First-principles data

Q: What does PET-MAD-S 1.6+D3(BJ) (machine-learned potential) give for monoclinic SeS2 (selenium disulfide) (C2, No. 5) (+1% biaxial strain in the (010) plane) (remark: doubtful: it relaxed to a cell whose proportions differ from the given one's by over 8%)?
A: The E(ε) − E(0) is 1.274 meV atom⁻¹ and the average of the two in-plane principal stresses (tension taken as positive) is 0.605 GPa.

Q: What does PBEsol give for Cd2SSe (P4/mmm) (+1.6% uniaxial strain along [001], other dimensions held)?
A: The E(ε) − E(0) is 1.760 meV atom⁻¹ and the applied uniaxial stress (σ > 0 for tension) is 1.977 GPa.

Q: What does PBEsol+D3(BJ) give for trigonal Zn3HgSe2Te2 (P3m1, No. 156) (+1.5% biaxial strain in the (0001) plane)?
A: The E(ε) − E(0) is 3.229 meV atom⁻¹ and the average of the two in-plane principal stresses (tension taken as positive) is 1.211 GPa.

Q: What does MEAM (force field) give for orthorhombic AlNiTi (Amm2, No. 38) (+3% uniaxial strain along [010], other dimensions held)?
A: The E(ε) − E(0) is 8.446 meV atom⁻¹ and the applied uniaxial stress (σ > 0 for tension) is 6.285 GPa.

Task: estimate the PBEsol result for monoclinic ZrSi2O6 (C2, No. 5) (+1.2% uniaxial strain along [010]).
Answer: E(ε) − E(0) 0.167 meV atom⁻¹ and applied uniaxial stress (σ > 0 for tension) 0.534 GPa

Q: What does PET-MAD-S 1.6+D3(BJ) (machine-learned potential) give for tetragonal SrHfO3 (I4/mcm) (-0.8% biaxial strain in the (001) plane)?
A: The E(ε) − E(0) is 1.722 meV atom⁻¹ and the average of the two in-plane principal stresses (tension taken as positive) is -2.579 GPa.

Task: estimate the MACE-MPA-0+D3(BJ) (machine-learned potential) result for monoclinic MoW3Se4Te4 (Cm, No. 8) (+1.6% biaxial strain in the (100) plane).
Answer: E(ε) − E(0) 5.737 meV atom⁻¹ and average of the two in-plane principal stresses (tension taken as positive) 2.113 GPa

Task: estimate the SevenNet-0 (machine-learned potential) result for open-framework Si (Si24) (Cmcm) (-1.5% biaxial strain in the (100) plane).
Answer: E(ε) − E(0) 3.965 meV atom⁻¹ and average of the two in-plane principal stresses (tension taken as positive) -1.941 GPa